First-principles data

crystal & case & method & remark & total energy relative to the ferroelectric orthorhombic (Pca2_1) film [meV per formula unit] \\
\hline
monoclinic ZrO2 (P21/c) alloyed with Y and Nb at 6.25% and 6.25% of the metal sites, respectively & in-plane lattice fixed to the polar phase's (001) plane at +2% biaxial strain, most stable orientation of this phase, one Zr28Y2Nb2O64 special quasirandom structure & r²SCAN+rVV10 & not checked against measurements & -56.7 \\
N-substituted o-Hf0.5Zr0.5O2 (Pca2₁, polar) with N on 3.12% of anion sites and compensating vacancies on 1.56% of O sites & in-plane lattice fixed to the polar phase's (001) plane at 0% biaxial strain, most stable orientation of this phase, one Hf16Zr16O61N2 special quasirandom structure & GGA-PBEsol & not checked against measurements & 0.0 \\
monoclinic HfO2 (P21/c) alloyed with La and Nb at 6.25% and 6.25% of the metal sites, respectively & in-plane lattice fixed to the polar phase's (001) plane at -2% biaxial strain, most stable orientation of this phase, one Hf28La2Nb2O64 special quasirandom structure & HSE06 on r²SCAN+rVV10 geometries & not checked against measurements & -34.7 \\